Computed values

stibnite-type Bi2S3, 2D sheet, 1L nanosheet by HSE06@PBE → calculated smallest direct gap 2.269 eV; vs experiment: Bi2S3 (Pnma): smallest direct gap = 1.7 eV (electrodeposited film)
Ca2Co2O5 in Pbam, Zn substituting for Co, 1 in 8 by HSE06 → net spin moment of the cell 15 μB, largest spin moment on one atom 2.768 μB